| formula | symmetry | system | method | remark | result |
|---|---|---|---|---|---|
| In2Cu2Hf2Se5S | Pm, monoclinic | +3% uniaxial strain parallel to [100] | r²SCAN | - | lattice constant a 8.999 Å; lattice constant b 3.794 Å; lattice constant c 9.184 Å; density 6.479 g/cm³; mean distance to the nearest neighbour 2.608 Å; shortest distance from Cu to its first shell of neighbours 2.283 Å |
| Co6NiTa2Ti2 | P3m1, trigonal | - | MACE-MPA-0 (machine-learned potential) | - | bulk modulus 205 GPa |
| MgHf4N5 | I4/m, tetragonal | +1.5% [001] uniaxial strain, lateral dimensions fixed | r²SCAN | - | mean distance to the nearest neighbour 2.224 Å; shortest distance from Mg to its first shell of neighbours 2.223 Å; longest distance from Mg to its first shell of neighbours 2.268 Å |
| PbSiAs2 | I-42d, tetragonal | using the CdSiAs2 cell parameters | MS1 | - | density of states within about 0.2 eV of the Fermi level 0.242 states/eV per atom |
| Y2W | I4/mmm | at 4 GPa | AM05 | doubtful: it relaxed to a cell whose proportions differ from the given one's by over 8% | density of states within about 0.2 eV of the Fermi level 1.397 states/eV per atom; mean Fermi velocity 3.397 10⁵ m/s |
| La2Al2Pb3Ge | P3m1 | - | PET-OMAD-S (machine-learned potential) | - | volume 27.6 Å³/atom |
| Al6P2AsSb3 | P3m1, trigonal | - | r²SCAN | - | lattice constant a 4.130 Å; lattice constant c 20.48 Å; density 3.645 g/cm³; mean distance to the nearest neighbour 2.487 Å |
| Ga2Bi2Se5 | P-3m1, trigonal | - | MACE-MPA-0 (machine-learned potential) | doubtful: it includes the strain energy of another functional's geometry | formation energy -0.38 eV/atom |
| Mn6FeCo5 | Immm, orthorhombic | - | TASK | - | density of states within about 0.4 eV of the Fermi level 1.061 states/eV per atom; spin polarisation near the Fermi level -32.88 %; largest spin moment on one atom 3.365 μB |
| ordered Hf0.25Zr0.75Se3 | Cm, monoclinic | +3% [010] uniaxial strain, lateral dimensions fixed | rVV10 | - | hole mass (harmonic mean over directions) 0.522 m_e; energy relative to the unstrained cell 7.855 meV/atom; uniaxial stress, positive in tension 3.294 GPa |
| Na4K2I5Cl | C2/m, monoclinic | using the Na4Ag2I5Cl cell parameters | HSE06 | - | computed band gap 4.73 eV |
| Y8Pd | P-62m, hexagonal | -1.6% isotropic strain within the (0001) plane | TASK | - | computed band gap 0.00 eV |
| C2H6Hg | P21/c, monoclinic | - | HSE06+D3 | - | computed smallest direct gap 5.380 eV |
| RuPt6Ni | P4/mmm, tetragonal | using the RuIr6Ni cell parameters | LDA (VWN) | - | density of states within about 0.2 eV of the Fermi level 1.554 states/eV per atom |
| AlGeTaO6 | P42nm | - | HSE06 | - | lattice constant a 4.516 Å; lattice constant c 8.769 Å; density 6.992 g/cm³; mean distance to the nearest neighbour 1.900 Å; shortest distance from Ge to its first shell of neighbours 1.878 Å; longest distance from Ge to its first shell of neighbours 1.910 Å |
| MoCu3Te4 | P-43m, cubic | - | PET-OMat-S (machine-learned potential) | - | lowest optical phonon at the zone centre (negative if imaginary) 63.37 cm⁻¹ |
| Ti2Mo8AlNi | P-1 | - | GGA-PBEsol | - | volume 14.9 Å³/atom |
| Bi8SeS5Te6 | Pm | - | HSE06+D3(BJ) | doubtful: differences from other cells or methods may come from unequal k-meshes, smearings or other settings | computed band gap 0.72 eV |
| Ga6AlN2As5 | Cm | -3.6% uniaxial strain along [010] | GGA-PBEsol | - | computed band gap 0.00 eV |
| CrMoN2 | P4/mmm, tetragonal | pressure: 6 GPa | HSE06 | doubtful: the run may have ended in a false, metastable or unconverged electronic or spin state | largest spin moment on one atom 2.681 μB |
| MnPt6In | P4/mmm, tetragonal | - | SCAN | - | net magnetic moment 0.57 μB/atom |
| Be2SnPbSb4 | I-4, tetragonal | - | PET-OMAD-S (machine-learned potential) | - | volume 28.0 Å³/atom |
| ScTaNi4Ga2 | P-6m2, hexagonal | - | r²SCAN | - | formation energy -0.50 eV/atom |
| Y3PbC | Pm-3m | -0.8% biaxial strain in the (110) plane | PET-MAD-S 1.6 (machine-learned potential) | - | volume 23.4 Å³/atom |
| AuC6F5 | Cmcm, orthorhombic | - | HSE06+D3(BJ) | - | computed smallest direct gap 3.848 eV; median energy of the optical transitions 6.657 eV |
| MnZrO3 | R3c, rhombohedral | - | GGA-PBEsol | - | largest spin moment on one atom 4.282 μB |
| TiAg4Cu5 | P3m1, trigonal | - | GGA-PBEsol | - | volume 14.2 Å³/atom |
| Sc6Zn6SnSi2 | C2/m, monoclinic | - | GGA-PBEsol | - | volume 17.3 Å³/atom |
| CdTiBr6 | R-3, rhombohedral | - | r²SCAN | - | mean electron effective mass 1.25 m_e |
| MgAl2Se4 | R-3m, rhombohedral | - | MS1 | doubtful: it includes the strain energy of another functional's geometry | formation energy -1.05 eV/atom |
| ThRhAs | P-43m, cubic | - | AM05 | - | reflectance at 589 nm 50.89 %; refractive index at 589 nm 3.144; extinction coefficient at 589 nm 2.904; refractive index at 193 nm 1.352; extinction coefficient at 193 nm 2.227 |
| Zn4BiSe2Cl | I4/mmm, tetragonal | - | MACE-MPA-0 (machine-learned potential) | - | elastic constant C44 14.28 GPa; Poisson's ratio (Hill average) 0.334; longitudinal speed of sound in a polycrystal 3.562 km/s; transverse speed of sound in a polycrystal 1.776 km/s; elastic Debye temperature 214.6 K |